| Formula | Symmetry | System | Method | E_f [eV/atom] |
|---|---|---|---|---|
| tetragonal Zr2VSb | I-42m | ISPIN = 1 | r2SCAN | -0.31 |